According to PBE+D3(BJ), 1T-tantalum disulfide (+0.5% [1$\bar{1}$00] uniaxial strain) has a lowest Γ-point phonon frequency excluding acoustic modes (imaginary reported as negative) of 226.6 cm⁻¹.
At the PET-MAD-S 1.6+D3(BJ) (machine-learned potential) level, InAl$_2$As$_3$ (indium aluminum arsenide) (I$\bar{4}$m2) shows an elastic constant C$_{44}$ of 45.81 GPa.
According to PBE, Na2Au (I4/mcm) has a ΔH$_f$ of -0.3 eV atom⁻¹.
According to r²SCAN, ScAlN$_2$ (scandium aluminum nitride) (P3m1) (P = 20 GPa) has a hole eff. mass (directional harmonic avg.) of 0.419 m0.
According to LDA, a sheet of Sn2SSe3 (remark: doubtful) has an ionization potential (IP) of 6.3 eV.
According to r²SCAN, La$_2$NiSnO$_6$ (lanthanum nickel tin oxide) (P2$_1$/c) (+1.5% biaxial strain parallel to (001)) has a maximum local spin moment of 1.656 μB.
According to PBEsol, the Mo-Ag compound MoAg (Pm$\bar{3}$m) has a crystallographic density D$_x$ of 10.56 g/cc, a mean nearest-neighbour distance of 2.751 Å, a length of lattice vector a of 3.176 Å and a minimum Mo–neighbor distance d$_{min}$ of 2.751 Å.
At the PBEsol level, RuCo$_2$NiSi$_8$ (ruthenium cobalt nickel silicide) (Cm) (shear strain of +4.5% between the [001] and [010] directions) (remark: doubtful) shows a strain energy per atom of 5.150 meV atom⁻¹.
According to PBE, TiNb$_2$TaSi$_4$ (titanium niobium tantalum silicide) (Pmm2) (ε = +2% along [100], all other strain components zero) has a DOS near E$_F$ (about ±0.2 eV) of 0.483 states/eV per atom.
According to PBE, NaYbSe$_2$ (sodium ytterbium selenide) (R$\bar{3}$m) (-1% [1$\bar{1}$00] uniaxial strain) has an average transverse strain of 0.245 %.
At the PBEsol level, GaAlAsSb (P3m1) shows a ΔH$_f$ of -0.2 eV atom⁻¹.
At the PBEsol level, monoclinic Cd4S2SeTe (No. 8) shows an atomic volume of 28 Å³/atom.
At the r²SCAN level, Cd$_2$SeTe (Pmn2$_1$) (shear strain of +6.75% between the [001] and [100] directions) shows a strain energy per atom of 5.465 meV atom⁻¹ and a shear component of the stress tensor of 0.807 GPa.
At the LDA level, Nb2WMoSe8 (Imm2) (+2% biaxial strain in the (010) plane) (remark: doubtful) shows a DOS near E$_F$ (about ±0.4 eV) of 0.397 states/eV per atom.
At the PBEsol level, InLiH2F2 (R3m) (at 2 GPa) shows a calculated minimum direct band gap of 2.713 eV.
According to PBEsol, HgCdSTe (P3m1) (keeping the HgZnSTe lattice) has a mean nearest-neighbour distance of 2.515 Å and a Cd-site bond distance averaged over the first neighbor shell of 2.435 Å.